First-principles data

When loss of one H atom from adsorbed SiHOH to the surface, forming SiOH* and H*, on Si-terminated Mo5Si3(110) is calculated with rev-vdW-DF2 (remark: the barrier may be too low, as DFT didn't follow the whole path), the Si-H distance in the transition state (breaking bond) is 1.90 Å, the magnitude of the transition state's imaginary frequency (rigid slab) is 224 cm-1, the net Bader charge on the adsorbate in the transition state is -0.19 e and the zero-point correction to the forward barrier is -0.07 eV.

When loss of one H atom from adsorbed SiHF2 to the surface, forming SiF2* and H*, on Si-terminated TaSi2(10-12) is calculated with rev-vdW-DF2, the Si-H distance in the transition state (breaking bond) is 2.03 Å, the magnitude of the transition state's imaginary frequency (rigid slab) is 218 cm-1, the net Bader charge on the adsorbate in the transition state is -0.53 e and the zero-point correction to the forward barrier is -0.08 eV.

We ran rev-vdW-DF2 on the loss of one H atom from adsorbed SiH3OH to the Mo(111) surface, leaving SiH2OH* and H* (remark: it probably has a faster way to split) and found that its Si-H distance in the transition state (breaking bond) is 2.11 Å, its magnitude of the transition state's imaginary frequency (rigid slab) is 265 cm-1, its net Bader charge on the adsorbate in the transition state is -0.76 e and its zero-point correction to the forward barrier is -0.02 eV.

We ran rev-vdW-DF2 on SiH3Cl* dissociation to SiH2Cl* and H* on Mo/Si-terminated t-MoSi2(110) (remark: it probably has a faster way to split) and found that its Si-H distance in the transition state (breaking bond) is 2.37 Å, its magnitude of the transition state's imaginary frequency (rigid slab) is 115 cm-1, its net Bader charge on the adsorbate in the transition state is -0.57 e and its zero-point correction to the forward barrier is -0.08 eV.

We ran rev-vdW-DF2 on the reaction SiH* → H* + Si* on Ni/Si-terminated NiSi(111) and found that its Si-H distance in the transition state (breaking bond) is 2.02 Å, its magnitude of the transition state's imaginary frequency (rigid slab) is 418 cm-1, its net Bader charge on the adsorbate in the transition state is -0.47 e and its zero-point correction to the forward barrier is -0.06 eV.

We ran rev-vdW-DF2 on the decomposition of adsorbed SiH3N(C(CH3)(NCH3))(CH3) to adsorbed SiH2N(C(CH3)(NCH3))(CH3) and adsorbed H over Ni-terminated δ-Ni2Si(100) (indexed with b < a < c) (remark: it probably has a faster way to split) and found that its Si-H distance in the transition state (breaking bond) is 2.03 Å, its magnitude of the transition state's imaginary frequency (rigid slab) is 342 cm-1, its net Bader charge on the adsorbate in the transition state is 0.01 e and its zero-point correction to the forward barrier is -0.04 eV.

When the surface reaction Si3H8_ads → SiH3SiHSiH3_ads + H_ads on C54-type TiSi2(131) terminated by both Si and Ti atoms (axis convention a < b < c) is calculated with rev-vdW-DF2 (remark: it probably has a faster way to split), the Si-H distance in the transition state (breaking bond) is 2.16 Å, the magnitude of the transition state's imaginary frequency (rigid slab) is 501 cm-1, the net Bader charge on the adsorbate in the transition state is -1.54 e and the zero-point correction to the forward barrier is -0.04 eV.

We ran rev-vdW-DF2 on SiHF(ads) → SiF(ads) + H(ads) on Si-terminated RhSi(011) (MnP type, axes b < a < c) and found that its Si-H distance in the transition state (breaking bond) is 1.66 Å, its magnitude of the transition state's imaginary frequency (rigid slab) is 52 cm-1, its net Bader charge on the adsorbate in the transition state is 0.11 e and its zero-point correction to the forward barrier is -0.05 eV.

We ran rev-vdW-DF2 on SiH3OC(CH3)(CHC(CH3)(O))(ads) → SiH2OC(CH3)(CHC(CH3)(O))(ads) + H(ads) on Ir(211) (remark: it probably has a faster way to split; the saddle is mainly another motion than the bond's breaking) and found that its Si-H distance in the transition state (breaking bond) is 1.59 Å, its magnitude of the transition state's imaginary frequency (rigid slab) is 39 cm-1, its net Bader charge on the adsorbate in the transition state is -0.24 e and its zero-point correction to the forward barrier is -0.04 eV.

When SiH* dissociation to H* and Si* on the W(110) surface is calculated with rev-vdW-DF2 (remark: the saddle is mainly another motion than the bond's breaking), the Si-H distance in the transition state (breaking bond) is 1.75 Å, the magnitude of the transition state's imaginary frequency (rigid slab) is 227 cm-1, the net Bader charge on the adsorbate in the transition state is -0.43 e and the zero-point correction to the forward barrier is -0.06 eV.

When the loss of one H atom from adsorbed SiH3 to the Ru(0001) surface, leaving SiH2* and H* is calculated with rev-vdW-DF2, the Si-H distance in the transition state (breaking bond) is 2.24 Å, the magnitude of the transition state's imaginary frequency (rigid slab) is 264 cm-1 and the net Bader charge on the adsorbate in the transition state is 0.27 e.

When *SiHCH3 → *SiCH3 + *H on the Co/Si-terminated CoSi2(110) facet is calculated with rev-vdW-DF2, the Si-H distance in the transition state (breaking bond) is 2.31 Å, the magnitude of the transition state's imaginary frequency (rigid slab) is 342 cm-1, the net Bader charge on the adsorbate in the transition state is 0.26 e and the zero-point correction to the forward barrier is -0.04 eV.

We ran rev-vdW-DF2 on the reaction SiHF2(a) → SiF2(a) + H(a) on PtSi(011), Si termination, b < a < c axis convention and found that its Si-H distance in the transition state (breaking bond) is 1.90 Å, its magnitude of the transition state's imaginary frequency (rigid slab) is 75 cm-1, its net Bader charge on the adsorbate in the transition state is -0.14 e and its zero-point correction to the forward barrier is -0.06 eV.

When the reaction SiH2F2* → SiHF2* + H* on Ru/Si-terminated CsCl-type RuSi(110) is calculated with rev-vdW-DF2 (remark: it probably has a faster way to split), the Si-H distance in the transition state (breaking bond) is 3.27 Å, the magnitude of the transition state's imaginary frequency (rigid slab) is 470 cm-1, the net Bader charge on the adsorbate in the transition state is -0.06 e and the zero-point correction to the forward barrier is -0.08 eV.

When *SiH2N(CH3)2 → *SiHN(CH3)2 + *H on the Co/Si-terminated CoSi(100) facet is calculated with rev-vdW-DF2, the Si-H distance in the transition state (breaking bond) is 2.36 Å, the magnitude of the transition state's imaginary frequency (rigid slab) is 250 cm-1, the net Bader charge on the adsorbate in the transition state is 0.12 e and the zero-point correction to the forward barrier is -0.06 eV.

When the reaction SiH4* → SiH3* + H* on Si-terminated ZrSi2(021) (axes c < a < b) is calculated with rev-vdW-DF2 (remark: DFT didn't follow the whole path), the Si-H distance in the transition state (breaking bond) is 1.54 Å, the magnitude of the transition state's imaginary frequency (rigid slab) is 79 cm-1, the net Bader charge on the adsorbate in the transition state is -0.13 e and the zero-point correction to the forward barrier is -0.02 eV.

When the formation of SiH3SiH2* and HCl* from Si2H6* and Cl* on the silicon-terminated TiSi(210) surface (indexed with b < c < a) is calculated with rev-vdW-DF2 (remark: the barrier may be too low, as DFT didn't follow the whole path; the barrier may be far too high, as the path may not begin at the reactant's lowest pose), the Si-H distance in the transition state (breaking bond) is 2.20 Å, the H-Cl distance in the transition state (forming bond) is 1.36 Å, the magnitude of the transition state's imaginary frequency (rigid slab) is 38 cm-1, the net Bader charge on the adsorbate in the transition state is -0.71 e and the zero-point correction to the forward barrier is -0.08 eV.

When the splitting of surface-bound SiH into hydrogen and silicon adatoms on the (111) face of rhodium already carrying 7.0 SiCl per square nanometer (1.01 nm² cell) is calculated with rev-vdW-DF2 (remark: the barrier may be too high, as the path starts above the reactants' lowest state; the layer rearranges into a higher form than its reference, and a lower one may exist), the Si-H distance in the transition state (breaking bond) is 2.04 Å, the magnitude of the transition state's imaginary frequency (rigid slab) is 414 cm-1, the net Bader charge on the adsorbate in the transition state is 0.68 e and the zero-point correction to the forward barrier is -0.07 eV.

We ran rev-vdW-DF2 on the surface reaction Si3H8_ads + F_ads → SiH3SiH2SiH2_ads + HF_ads on Si-terminated Mo3Si(110) and found that its Si-H distance in the transition state (breaking bond) is 2.17 Å, its H-F distance in the transition state (forming bond) is 1.16 Å, its magnitude of the transition state's imaginary frequency (rigid slab) is 801 cm-1, its net Bader charge on the adsorbate in the transition state is -0.76 e and its zero-point correction to the forward barrier is -0.09 eV.

We ran rev-vdW-DF2 on loss of one H atom from adsorbed SiHCl3 to the surface, forming SiCl3* and H*, on Si-terminated NiSi2(111) and found that its Si-H distance in the transition state (breaking bond) is 1.61 Å, its magnitude of the transition state's imaginary frequency (rigid slab) is 168 cm-1, its net Bader charge on the adsorbate in the transition state is -0.33 e and its zero-point correction to the forward barrier is -0.09 eV.

We ran rev-vdW-DF2 on the loss of one H atom from adsorbed SiH2(CH3)2 to the Cu(111) surface, leaving SiH(CH3)2* and H* and found that its Si-H distance in the transition state (breaking bond) is 1.96 Å, its magnitude of the transition state's imaginary frequency (rigid slab) is 468 cm-1, its net Bader charge on the adsorbate in the transition state is -0.01 e and its zero-point correction to the forward barrier is -0.07 eV.

We ran rev-vdW-DF2 on SiHN(C(CH3)(NCH3))(CH3)* → SiN(C(CH3)(NCH3))(CH3)* + H* on the Ni(111) surface and found that its Si-H distance in the transition state (breaking bond) is 1.95 Å, its magnitude of the transition state's imaginary frequency (rigid slab) is 490 cm-1, its net Bader charge on the adsorbate in the transition state is -0.21 e and its zero-point correction to the forward barrier is -0.11 eV.

We ran rev-vdW-DF2 on loss of one H atom from adsorbed SiHF to the surface, forming SiF* and H*, on Si-terminated NbSi2(10-12) and found that its Si-H distance in the transition state (breaking bond) is 1.95 Å, its magnitude of the transition state's imaginary frequency (rigid slab) is 321 cm-1, its net Bader charge on the adsorbate in the transition state is -0.45 e and its zero-point correction to the forward barrier is -0.06 eV.